Simulation summary

| compound | space group | method | ε″ (interband, 0.5 eV) | ε″ (interband, 0.75 eV) | ε″ (interband, 1 eV) | ε″ (interband, 1.25 eV) | ε″ (interband, 1.5 eV) | ε″ (interband, 2 eV) |
|---|---|---|---|---|---|---|---|---|
| orthorhombic ScPt | Cmcm | r²SCAN | 47 | 37 | 39 | 34 | 31 | 17 |